First-principles data

Formula  Symmetry  Method  Remark  Static dielectric constant
RbK2OCl  P4/mbm  DFT-PBEsol  doubtful  11.7
ZnIn2S4  #111  DFT-PBEsol  -  10.2
Be2Zn4TeSe5  Cm  DFT-PBEsol  doubtful  9.9
CuZnGaS3  #8  DFT-PBEsol  doubtful  10.8
Sc3In2Ga2N7  #160  DFT-PBEsol  -  46.5
RbScHgF6  #149  SOGGA  -  7.9
Al3BAs2P2  #8  GAM  -  10.7
Li2ScSbS4  #10  DFT-PBEsol  -  37.7
ordered ZnS0.6Se0.4  #5  r2SCAN+D4  -  8.8
SnPbTi2O6  I4mm  DFT-PBEsol  -  48.6
ordered In0.2Al0.8As0.6Sb0.4  #44  DFT-PBEsol  doubtful  13.8
InGaAl4P6  #1  DFT-PBEsol  -  11.4